cubic boron arsenide in F4̄3m, Y on the B site, relaxed off-site Y configuration, +2 charge state by r2SCAN meta-GGA (remark: rough, as its electronic state depends on the k-points; sensitive to a small gap between the defect's levels) → on-site force constant of Y along the softest direction 7.0 eV/Å², Y self-force constant in the principal direction of intermediate stiffness 20.7 eV/Å², on-site force constant of Y along the stiffest direction 22.1 eV/Å²